Computed values

We ran DD-PBE0 on HSE06 geometries on a V_Al-H_i pair in sapphire (Al2O3) (spin-1 center in the 0 charge state, symmetry close to C1) (remark: the ground state is unsure) and found that its total net spin on aluminum atoms is -0.03 electrons, its total net spin on hydrogen atoms is 0.00 electrons and its total net spin on oxygen atoms is 2.03 electrons.